{"formula": "Rh12 Sc1 Zr3", "sg": "P4/mmm, no. 123", "case": "neutral zirconium-on-rhodium antisite defect (Zr_Rh) (site 4 of 5), calculated in a cell of 32 atoms", "xc": "PBEsol", "near-Fermi-level density of states (DOS, window half-width ≈ 0.4 eV) [states/eV per atom]": 0.820}
{"formula": "Mo4 Nb2 Ta1 W4", "sg": "C2/m, no. 12", "xc": "r2SCAN+rVV10", "remark": "doubtful: it includes the strain energy of another functional's geometry", "formation energy from the elements [eV per atom]": -0.1}
{"formula": "In3 Mg3 Pd1 Rh2", "sg": "P6̄2m, no. 189", "case": "neutral magnesium-on-indium antisite defect (Mg_In), 27 atoms per supercell, pure elements as reference", "xc": "SCAN+rVV10", "remark": "doubtful: it includes the strain energy of another functional's geometry", "formation enthalpy [eV]": 0.0}
{"formula": "Ni2 O4 Si1", "sg": "Fd3̄m, no. 227", "case": "selenium substituting for oxygen (Se_O), 1 in every 16 substituted", "xc": "HSE06", "calculated maximum gap around the Fermi energy [eV]": 2.517, "calculated electronic gap between occupied and empty levels [eV]": 2.517, "net spin magnetisation per cell [μB]": 16, "largest single-site spin moment (m_max) [μB]": 1.761}
{"formula": "Co1 Mo1", "sg": "Pmma, no. 51", "xc": "r²SCAN", "atomic volume [Å³ per atom]": 13}
{"formula": "Hg1 La1 Pd4", "sg": "F4̄3m, no. 216", "xc": "r²SCAN", "formation energy from the elements [eV per atom]": -0.7}
{"formula": "Zr2Si", "sg": "I4/mcm", "case": "W substituting for Zr, 1 in 16", "xc": "PBEsol", "substitution energy [eV]": 1.0}
{"formula": "Bi1 O4 V1", "sg": "Pnna, no. 52", "case": "tungsten substituting for vanadium (W_V), 1 in every 8 substituted", "xc": "r²SCAN", "unit-cell edge length a [Å]": 5.706, "b lattice parameter [Å]": 11.21, "lattice parameter c [Å]": 4.878, "average bond length at the dopant site (4 nearest neighbors) [Å]": 1.856, "relative change in volume per atom [%]": 0.186}